Calculated properties

| Formula | System | Functional | Remark | Sm segregation energy relative to the central layer of the film, negative for favorable segregation [eV per Sm] |
|---|---|---|---|---|
| slab model of the orthorhombic Pca21 Hf0.5Zr0.5O2 (100) surface (free-standing, 6 cation layers) | polar axis c, Hf and Zr in alternate planes, 1×2 cell, bare, doped with 2 Sm for Hf and 1 O vacancy per 51 Å² cell, dopants in the second cation layer at the face with the lower vacuum level before doping | one-shot HSE06 on r2SCAN+rVV10 orbitals and geometries | the same calculation in r2SCAN+rVV10 missed its lab check; the doped film is only metastable with the dopants in the middle; includes a rearrangement of a face with the dopants in the middle | -0.066 |
| a free-standing (100) film of 6 cation layers cut from polar orthorhombic (Pca21) HfO2 | polar axis c, 1×2 cell, bare, doped with 2 Sm for Hf and 1 O vacancy per 51 Å² cell, dopants in the outermost cation layer | PBEsol on r2SCAN+rVV10 geometries | the same calculation in r2SCAN+rVV10 missed its lab check; the doped film is only metastable; the doped film is only metastable with the dopants in the middle; includes a rearrangement of a face with the dopants in the middle | -0.821 |
| a free-standing (100) film of 6 cation layers cut from polar orthorhombic (Pca21) ZrO2 | polar axis c, 1×2 cell, bare, doped with 2 Sm for Zr and 1 O vacancy per 51 Å² cell, dopants in the outermost cation layer | r2SCAN+rVV10 | this method missed its lab check; the doped film is only metastable; the doped film is only metastable with the dopants in the middle; includes a rearrangement of a face with the dopants in the middle | -0.713 |